DFT results

bare Co(0001) slab, surface Co atom (bonded to 9 Co, and to B of the adsorbate; 0.1 Å above the adsorbate-free surface's top heavy atom; one of 2 alike) beside reacted B2H6 (split into B2H5 (on Co) and H (on Co)), coverage 1.19 per nm² / r2SCAN ΔSCF on r2SCAN+rVV10 geometries (remark: its lab check passed, but had no case like this; other products may be lower; about the mean of a spin-split line) / ΔBE(Co 2p3/2) vs. the substrate peak -0.12 eV / initial-state Co 2p3/2 chemical shift referenced to the substrate signal -0.14 eV / final-state contribution to the Co 2p3/2 core-level shift relative to the substrate peak 0.02 eV
clean CoSi2(111) surface with Si–Co–Si trilayer termination, Co atom (in C2CoNO3; bonded to N and 2 C, and to Si and Co of the surface) of reacted Co(CO)3(NO) (split into C2CoNO3 (on Co and Si) and CO (on Co)), coverage 0.91 per nm² / RPBE ΔSCF on r2SCAN+rVV10 geometries (remark: not checked against measurements; other products may be lower; less sure for a transition metal in a compound) / shift in cobalt 2p3/2 binding energy, after addition of the substrate's work function before adsorption, from that of cobalt bonded to N and 3 C in Co(CO)3(NO) vapour -2.58 eV